DFT results

* tetragonal FrRa$_2$Nb$_3$O$_{10}$ (francium radium niobium oxide) in P4/mmm: HSE theoretical E$_{gap}$ 2.87 eV
* triclinic Dy$_2$ZnS$_2$O$_{14}$Te$_2$ in P$\bar{1}$: GW (G0W0@r²SCAN) (remark: 4f levels left out) theoretical E$_{gap}$ 6.78 eV
* monoclinic Y$_2$SnCl$_8$ (yttrium tin chloride) in C2/m: HSE theoretical E$_{gap}$ 3.46 eV
* Rb2Ni2PuS4 in C2/m: HSE theoretical E$_{gap}$ 0.00 eV